HgCoC4N4S4 (C2), neutral Co_i center, calculated in a cell of 28 atoms
functional: r²SCAN+rVV10
remark: doubtful: it relaxed to a cell whose proportions differ from the given one's by over 8%
total spin magnetic moment of the cell: 7 Bohr magnetons
maximum spin magnetic moment on a single atom: 2.490 Bohr magnetons

Rb2FeSe2O6 (R-3m), neutral Fe_Se center, calculated in a cell of 44 atoms
functional: DFT (PBEsol)
total spin magnetic moment of the cell: 18 Bohr magnetons
maximum spin magnetic moment on a single atom: 3.600 Bohr magnetons

Ba6Ni5O15 (R32), Ga_Ni center (site 2 of 3), site fraction 1/5
functional: DFT (r2SCAN)
total spin magnetic moment of the cell: 1 Bohr magnetons
maximum spin magnetic moment on a single atom: 0.471 Bohr magnetons

TiSn3S2Se6 (P3m1), neutral Ti_Sn center (site 2 of 3), calculated in a cell of 36 atoms
functional: GAM
remark: doubtful
total spin magnetic moment of the cell: 0.138 Bohr magnetons
maximum spin magnetic moment on a single atom: 0.117 Bohr magnetons

TiMn2S6 (P-3m1), neutral S vacancy (site 2 of 3), 36-atom cell
functional: DFT (LDA)
remark: doubtful: the moment doesn't fit the electron count, so bands are partly filled on this k-mesh
total spin magnetic moment of the cell: 25.25 Bohr magnetons
maximum spin magnetic moment on a single atom: 3.621 Bohr magnetons

scheelite-type ScVO4 (I4_1/a), Nb_Sc center, site fraction 1/8
functional: PBEsol+SOC
total spin magnetic moment of the cell: 1.998 Bohr magnetons
maximum spin magnetic moment on a single atom: 0.794 Bohr magnetons
maximum absolute local orbital moment: 0.004 Bohr magnetons

ordered Mg0.5Zn0.5Sc2O4 (R3m), In_Zn center, site fraction 1/4
functional: GAM
total spin magnetic moment of the cell: 0.998 Bohr magnetons
maximum spin magnetic moment on a single atom: 0.325 Bohr magnetons

RbCuCl3 (C2/c), neutral V_Cu center (site 1 of 2), calculated in a cell of 40 atoms
functional: r²SCAN+D3(BJ)
total spin magnetic moment of the cell: 5 Bohr magnetons
maximum spin magnetic moment on a single atom: 0.577 Bohr magnetons